Mo₇Ta in Immm, no. 71 by DFT-PBEsol (remark: without LO-TO splitting) => highest zone-center phonon 267 cm⁻¹
Na3MnO4 in I-42m by SevenNet-0+D3(BJ) (machine-learned potential) (remark: without LO-TO splitting) => highest zone-center phonon 701 cm⁻¹
ZrTiS4 in I-4 by DFT-PBEsol (remark: without LO-TO splitting) => highest zone-center phonon 412 cm⁻¹
IrPtNi2Al4 in R-3m by PET-OMat-S (machine-learned potential) (remark: without LO-TO splitting) => highest zone-center phonon 324 cm⁻¹
Mo₃W₄ in I4/mmm, no. 139 by PET-MAD-S 1.6 (machine-learned potential) (remark: without LO-TO splitting) => highest zone-center phonon 223 cm⁻¹
TaNaLi₂Se₂S₂ in Fmm2, no. 42 by PET-MAD-S 1.6 (machine-learned potential) (remark: without LO-TO splitting) => highest zone-center phonon 412 cm⁻¹
CdPrKSe₃ in Cmcm, no. 63 by MACE-MPA-0 (machine-learned potential) (remark: without LO-TO splitting) => highest zone-center phonon 196 cm⁻¹
SbRhF6 in R-3 by SevenNet-l3i5 (machine-learned potential) (remark: without LO-TO splitting) => highest zone-center phonon 490 cm⁻¹
AlMgAg₂Sc₄ in R3̄m, no. 166 by PET-OMat-S (machine-learned potential) (remark: without LO-TO splitting) => highest zone-center phonon 271 cm⁻¹
SnCu₂SeS₂ in Cc, no. 9 by DFT-PBEsol (remark: without LO-TO splitting) => highest zone-center phonon 332 cm⁻¹
BaHfSb2O8 in P-3m1 by CHGNet 0.3.0 (machine-learned potential) (remark: without LO-TO splitting) => highest zone-center phonon 804 cm⁻¹
ordered SnS₀.₂₅Se₀.₅Te₀.₂₅ in R3m, no. 160 by PET-MAD-S 1.6 (machine-learned potential) (remark: without LO-TO splitting) => highest zone-center phonon 204 cm⁻¹
Ge6STe5 in C2/m by MACE-MPA-0 (machine-learned potential) (remark: without LO-TO splitting) => highest zone-center phonon 186 cm⁻¹
ordered Mg₀.₂Hg₀.₈S₀.₂Te₀.₈ in I4̄m2, no. 119 by DFT-PBEsol (remark: without LO-TO splitting) => highest zone-center phonon 268 cm⁻¹
Pt₃V₂ in Cmcm, no. 63 by PET-OMat-S (machine-learned potential) (remark: without LO-TO splitting) => highest zone-center phonon 239 cm⁻¹
ordered GaP₀.₂As₀.₆Sb₀.₂ in Imm2, no. 44 by PET-OMAD-S (machine-learned potential) (remark: without LO-TO splitting) => highest zone-center phonon 332 cm⁻¹
Pb₄CGe₃ in P3m1, no. 156 by hybrid DFT (HSE06) (remark: without LO-TO splitting) => highest zone-center phonon 468 cm⁻¹
PbAuAs in P2₁3, no. 198 by hybrid DFT (HSE06) (remark: without LO-TO splitting) => highest zone-center phonon 179 cm⁻¹
Ta₂Sr₃O₃S₄ in P6₃, no. 173 by SevenNet-0 (machine-learned potential) (remark: without LO-TO splitting) => highest zone-center phonon 769 cm⁻¹
Ni₃Rh in Pmmn, no. 59 by MACE-MPA-0 (machine-learned potential) (remark: without LO-TO splitting) => highest zone-center phonon 251 cm⁻¹
NiSr₃As₂O₉ in P3̄m1, no. 164 by MACE-MPA-0 (machine-learned potential) (remark: without LO-TO splitting) => highest zone-center phonon 763 cm⁻¹
AgGe₂As₃ in Imm2, no. 44 by PET-OMat-S (machine-learned potential) (remark: without LO-TO splitting) => highest zone-center phonon 254 cm⁻¹
CuSc₄O₇ in C2/m, no. 12 by DFT-PBEsol (remark: without LO-TO splitting) => highest zone-center phonon 751 cm⁻¹
ordered Sn₀.₅Si₀.₅C₂As₄ in P4̄3m, no. 215 by PET-OMat-S (machine-learned potential) (remark: without LO-TO splitting) => highest zone-center phonon 1038 cm⁻¹